Computed values

[HSE06] rhombohedral InPd2 in #160: elastic stiffness coefficient c33 = 237.2 GPa, elastic stiffness coefficient c44 = 54.56 GPa, VRH Poisson's ratio = 0.395, polycrystalline longitudinal sound velocity = 3.740 km s⁻¹, polycrystalline shear wave velocity = 1.559 km s⁻¹, Debye temperature from elastic wave velocities = 202.9 K
[MEAM (force field)] ε-iron, shear strain of +0.75% between the [0001] and [1-100] directions: strain energy = 0.092 meV per atom, τ_shear = 0.332 GPa
[PBEsol] tetragonal Ge2Rh2Ti in #139: atomic volume = 16 Å^3/atom
[PBEsol] monoclinic B4CoFe4Ni in #12: atomic volume = 8 Å^3/atom
[r2SCAN] rhombohedral N3TaV2 in #155, fixed TaW2N3 cell: average DOS within approximately ±0.2 eV of the Fermi level = 0.074 states/eV per atom
[r2SCAN] tetragonal Cs4CuKO2S in #123: conduction-band effective mass = 0.58 m_0
[PET-MAD-S 1.6 (machine-learned potential)] Hg7S5Te2 in R3m: lowest optical-branch frequency at the BZ center (negative for an imaginary mode) = 13.21 cm-1
[HSE06] Rh4Pt in I4/m, on the lattice of Rh4Ni: average DOS within approximately ±0.2 eV of the Fermi level = 0.880 states/eV per atom